{"compound": "IrKSe2", "space_group": "R-3m, #166", "system": "(11-20)-oriented surface, film 7.7 angstroms in thickness", "method": "r²SCAN", "ionization potential [eV]": 3.72}
{"compound": "Ir4YSr", "space_group": "F-43m, #216", "system": "La atom occupying a Sr lattice site, 1 in every 4 substituted", "method": "optPBE-vdW", "substitution energy [eV]": -1.20}